Formula, Space group, System, Method, Remark, Result
BaYAu, P4/nmm, -, r²SCAN, -, worst-axis ρ_0λ 55.8 ×10⁻¹⁶ Ω m²
2H-MoS2, P63/mmc, "Nb on the Mo site, at the allowed chemical potentials that minimize its formation energy", r2SCAN+rVV10 with HSE06 band edges, -, midgap formation energy -0.50 eV
SrEu2I6, P-31m, -, r2SCAN with spin–orbit coupling, -, m_orb(Eu) for M ∥ c -0.003 μ_B; m_orb(I) for M ∥ c 0.003 μ_B; μ_orb of Eu (spins ∥ [1 −1 0]) -0.004 μ_B; μ_orb of I (spins ∥ [1 −1 0]) 0.003 μ_B
Sr2ScGaS5, Cmc21, "Sr vacancy, site 4a at 0 0.12 0", r2SCAN with HSE06 band edges, further charges may be stable, transition level ε(2+/0) measured from the VBM 0.59 eV
a-Al0.8Si0.2O0.97N0.42 on top of 4H-SiC, -, -, r²SCAN, a learned potential made the glass, ρ (insulator) 2.935 g/cm^3; electronic dielectric constant of the gate insulator 3.067
rhombohedral LaAlO3, -, pair made of Hf on the Al site and N on the O site, PBE0, Hf_Al–N_O(+4) has rearranged away from the named sites; Hf_Al–N_O(+4) may not be converged, transition level ε(4+/2+) measured from the VBM 1.42 eV
tetragonal MgHf2FeIr2Al2, P-4m2, -, r²SCAN, -, electric field gradient asymmetry η at the hafnium nucleus 0.75
orthorhombic TaFeNiRh, Pmmm, -, r2SCAN with spin–orbit coupling, -, orbital moment of Fe for a-axis magnetisation 0.055 μ_B; orbital moment of Ni for a-axis magnetisation -0.005 μ_B; orbital moment of Rh for a-axis magnetisation 0.010 μ_B; orbital moment μ_L of Fe for b-axis magnetisation 0.043 μ_B
monoclinic Sr2Au2Al3, C2/m, -, r²SCAN, -, magnitude of e²qQ/h at the Au site 173 MHz; maximum gold nuclear quadrupole resonance (NQR) frequency 94.4 MHz
P-4m2 AlGaAs2(001) [zincblende (100)] on Pa-3 PtP2(100), -, -, r2SCAN+rVV10, -, W_sep 1.73 J m-2
o-P2O5, -, 600 K, r²SCAN, -, 50% quantile of the κ_L-weighted phonon frequency distribution for a 100 nm grain size 170 1/cm; 90% quantile of the κ_L-weighted phonon frequency distribution for a 100 nm grain size 537 1/cm
tetragonal Y2IrPd3Ga4, P-4m2, -, r²SCAN, -, electric field gradient V_zz at Ir 3.55 ×10²¹ V/m²; electric field gradient asymmetry η at the iridium nucleus 0.00; magnitude of e²qQ/h at the Ir site 70.0 MHz; maximum iridium nuclear quadrupole resonance (NQR) frequency 35.0 MHz